* ordered inverse spinel magnesium orthotitanate, Te$_{\mathrm{Ti}}$ center, 1 out of 4: HSE06 calculated widest gap near the Fermi level 2.906 eV, calculated gap between filled and empty levels 2.906 eV
* Ge$_2$VF$_8$ [C2/m]: rVV10 calculated gap between filled and empty levels 0.548 eV
* β-silver aluminate, (100) facet, film 5.3 angstroms in thickness: HISS+SOC calculated band gap 3.84 eV [measured: bulk AgAlO2 (orthorhombic β, Pna21): band gap = 2.95 eV]
* LiCuGa$_2$Se$_4$ [I$\bar{4}$2m]: PBEsol+D3 calculated band gap 0.65 eV